First-principles data

a free pair of neutral selenium and antimony atoms (lowest state found, E_int/Vnn, with Vnn the nuclear repulsion energy) was studied in scalar-relativistic r2SCAN (remark: not checked against measurements), where its screening function φ(0.7 Å) equals 0.0240, its screening function φ(0.8 Å) equals 0.0167, its screening function φ(0.9 Å) equals 0.0115, its screening function φ(1 Å) equals 0.00800, its screening function φ(1.1 Å) equals 0.00566 and its screening function φ(1.2 Å) equals 0.00405.

Within scalar-relativistic r2SCAN, a free pair of neutral calcium and tin atoms (lowest state found, E_int/Vnn, with Vnn the nuclear repulsion energy) (remark: not checked against measurements) is found to have a screening function φ(2 Å) of 0.000487, a screening function φ(2.2 Å) of 0.000165, a screening function φ(2.4 Å) of -7.13e-05 and a screening function φ(2.6 Å) of -0.000233.

Within scalar-relativistic r2SCAN, a free pair of neutral osmium and lead atoms (lowest state found, E_int/Vnn, with Vnn the nuclear repulsion energy) (remark: not checked against measurements) is found to have a screening function φ(1 Å) of 0.00405 and a screening function φ(1.1 Å) of 0.00285.

Within scalar-relativistic r2SCAN, a free pair of neutral oxygen and fluorine atoms (lowest state found, E_int/Vnn, with Vnn the nuclear repulsion energy) (remark: not checked against measurements) is found to have a screening function φ(0.3 Å) of 0.223, a screening function φ(0.35 Å) of 0.180, a screening function φ(0.4 Å) of 0.144, a screening function φ(0.45 Å) of 0.115, a screening function φ(0.5 Å) of 0.0901 and a screening function φ(0.6 Å) of 0.0547.